DFT results

## clean (110)-oriented RuAl surface, C atom (bonded to 3 H and Pt) of intact adsorbed Pt(MeCp)Me3, θ = 1.00 nm⁻²
PBEsol ΔSCF on r2SCAN+rVV10 geometries results
remark: its lab check passed, but had no case like this; partly dissociated, with a bond stretched by over 18%; at best metastable, as a reacted form is lower
Fermi-referenced C 1s XPS binding energy calibrated to a single measured peak: 283.58 eV

## borophosphosilicate glass (Si$_{28}$B$_{6}$P$_{4}$O$_{75}$, B:P:Si = 3:2:14), reaction P-O + HF → P-F + H-O of one molecule with one P-O bond, one representative bond, r = 1.56 Å, attacked atom P (neighbors O ×4), leaving atom O (neighbors P ×1, Si ×1, bond angle 134°)
PBE0-D3(BJ) on r2SCAN+rVV10 geometries results
remark: not checked against measurements; the glass is a bond-switching model
relative energy ΔE of the reactant complex (free gas + empty glass = 0): -0.50 eV